{"formula": "*HCOO → *CO2 + *H over Ir(211)", "xc": "rev-vdW-DF2", "remark": "this method missed its lab check; a much lower path may exist", "activation barrier from the adsorbed reactant [eV]": 1.13}
{"formula": "HCl on unterminated Si(111)-(2×2) adatom/rest-atom surface", "case": "coverage 0.65 per nm², reacted: split into Cl (on Si) and H (on Si), 1 Cl-H bond opened", "xc": "rev-vdW-DF2//r2SCAN+rVV10", "remark": "the same calculation in r2SCAN+rVV10 missed its lab check; other products may be lower", "reactive adsorption energy from the gas (negative if exothermic) [eV]": -2.42}